Calculated properties

Task: estimate the PET-OMat-S (machine-learned potential) result for Zr2TiRh3 [Immm] (remark: without LO-TO splitting).
Answer: highest-frequency Γ mode without LO–TO splitting 256 cm^-1

Task: estimate the MACE-MPA-0 (machine-learned potential) result for the Ni-Cu-In compound Ni2CuIn4 [R-3m] (remark: without LO-TO splitting).
Answer: highest-frequency Γ mode without LO–TO splitting 203 cm^-1